DFT results

transition state for conversion of TiCl4 and CH3CH2OH into Ti(CH3CH2O)Cl3 and HCl by homogeneous vapor-phase protonolysis, singlet reaction channel; ωB97X-D3(BJ); Ti-Cl distance (breaking bond) 2.68 Å; Ti-Cl Mayer bond order (breaking bond) 0.49; H-O distance (breaking bond) 1.29 Å; H-O Mayer bond order (breaking bond) 0.31; Ti-O distance (forming bond) 1.88 Å; Ti-O Mayer bond order (forming bond) 0.77
monoclinic ZrO2 [P21/c], As on O's site, on the O site with 3 Zr neighbours at a mean 2.09 Å, net spin 1 μB at charge +6 and 0 μB at charge +5, in a metastable form at charge +6; HSE (remark: it has rearranged away from the named sites; one charge is never the lowest (negative U); an unsure charge correction; the host also self-traps holes; from an extrapolated curve; such barriers missed their lab check, and real ones can be far lower); Marcus capture barrier (hole capture at charge +5) 0.29 eV
In-Ga-Zn oxide (amorphous, 1:4:1 metal atomic ratio), hydroxyl's O at an O vacancy holding two H (charge +2); LAK ΔSCF on r2SCAN geometries (remark: a learned potential made the glass; without the cell's charged background, about 0.2 eV higher per unit of positive charge; some sites aren't minima in HSE06; some sites include a lasting rearrangement of the glass); core-level O 1s binding-energy shift (relative to its element's mean in the defect-free film, mean over 9 sites) 1.54 eV; core-level O 1s binding-energy shift (relative to its element's mean in the defect-free film, lowest of 9 sites) 1.01 eV; core-level O 1s binding-energy shift (relative to its element's mean in the defect-free film, highest of 9 sites) 1.97 eV
Ni2Si [Pnma], dissolved Li, rich limits set by the pure elements or spontaneous vacancies, ignoring other compounds; r²SCAN (remark: this method missed its lab check); equilibrium activation energy of diffusion by Ni vacancies, from its most stable site (Ni-rich) 3.42 eV; equilibrium activation energy of diffusion by Ni vacancies, from its most stable site (Si-rich) 1.65 eV
clean In2O3(111) (bixbyite, space group Ia-3), surface In atom (bonded to 6 O; 1.0 Å below the adsorbate-free surface's top heavy atom) beside reacted WF6 (split into F5W (on In and O) and F (on In)), surface coverage 0.56 nm⁻²; HSE06 ΔSCF on r2SCAN+rVV10 geometries (remark: its lab check passed, but had no case like this; its calibration, in a metal, may not carry over; other products may be lower); core-level In 3d5/2 binding energy (from the vacuum level of the adsorbate-free surface, calibrated to one measured line) 449.47 eV
a Si vacancy near the interface of Si2N2O on Si(001), 2.3 Å into the Si from interface 1, at a site bonded to 4 Si, Fermi level at the VBM of Si, against Si; HISS (remark: one site in one model; includes a wider rearrangement of the stack; not converged with the cell's size; not checked against measurements); formation energy (charge +2) 2.34 eV
amorphous In-Ga-Zn oxide (In:Ga:Zn = 10:1:1), O atom (bonded to 1 In and 2 Ga at 1.87 to 2.07 Å), defect-free, quenched sample 6; LAK on r2SCAN geometries (remark: such values missed their lab check; a learned potential made the glass); quadrupole coupling C_Q of ¹⁷O 5.37 MHz
rutile SnO2 [P42/mnm], Hg on Sn's site, in its lowest form at each charge; HSE (remark: the supercell may bias an open shell's anisotropy; not checked against measurements); change in formation energy at a hydrostatic volume change of -1.5% (charge +1, Fermi level at the valence band top) 18 meV; change in formation energy at a hydrostatic volume change of +1.5% (charge +1, Fermi level at the valence band top) -23 meV; change in formation energy at -2% biaxial strain in the (001) plane (charge +1, Fermi level at the valence band top) -107 meV; change in formation energy at +2% biaxial strain in the (001) plane (charge +1, Fermi level at the valence band top) 57 meV; change in formation energy at -1% strain under uniaxial stress along [100] (charge +1, Fermi level at the valence band top) -13 meV; change in formation energy at +1% strain under uniaxial stress along [100] (charge +1, Fermi level at the valence band top) 5 meV
the reactant complex of the gas-phase oxidative addition Rh(acac) + Cl2 → Rh(acac)Cl2, triplet; acac: acetylacetonate; PW6B95-D3(BJ)//ωB97X-D3(BJ) (remark: not checked against measurements; a ground state's spin is unsure); enthalpy at 298 K relative to the separated reactants -73.5 kJ/mol
amorphous gallium zinc oxide with an atomic Ga:Zn ratio of 5:1, O atom (bonded to 3 Ga; 3.59 Å from the defect) at an O vacancy holding two H (charge 0; as two H on metals; the missing O was bonded to 3 Ga; nearest metals Ga at 1.7 Å, Ga at 1.9 Å, Ga at 2.0 Å, Ga at 3.2 Å and Zn at 3.2 Å); r²SCAN (remark: not checked against measurements; a learned potential made the glass; includes a lasting rearrangement of the glass; with the core hole its sign may differ); initial-state O 1s binding-energy shift (relative to its element's mean in the defect-free film) -0.14 eV; initial-state O 1s binding-energy shift (relative to the same atom without the defect) -0.41 eV
pristine Mo(110), band of the antisymmetric Mo-C stretch of C bonded to three Mo and O (mixed with the skeletal bend at C bonded to three Mo and O; one mode per cell) at the reacting site after the step CoCp(CO)2 → Co(C5H5)(CO)* + CO*, simulation cell of 1.1 nm²; rev-vdW-DF2 (remark: such values missed their lab check in r2SCAN+rVV10; the product may have lower forms); harmonic wavenumber 316 cm-1
GaAs [F-43m], Cd on Ga's site at the Ga core of the 30° Shockley partial, Burgers vector 1/6⟨112⟩, line along ⟨110⟩, glide plane (111), core structure: glide set, with its core atoms paired along the line, one defect per 16.0 Å of line; HSE06 on r2SCAN geometries (remark: not checked against measurements; includes the potential of a charged line, which depends on the cell); transition level above the bulk valence band (+1/-1, at the core) 0.77 eV